Calculations on ordered GaSe0.75S0.25 in P63mc, hexagonal with DFT (LDA) yield an electron effective mass of 0.13 m_e.